Computed values

At the ωB97M-V//r2SCAN+rVV10 with a CCSD(T) cluster correction level, the reaction OH* + CF3COOH → O2CCF3* + H2O (surface group's replacement) on OH-terminated amorphous SiO2 (4.1 OH/nm²) (1.45 nm² slab cell) (remark: not checked against measurements; one patch of a glass that a learned potential made) shows an activation barrier relative to the adsorbed state of 1.26 eV, a relative energy of the transition state (zero = separated reactants) of 0.27 eV and an energy barrier of the reverse surface reaction, from adsorbed products of 0.72 eV.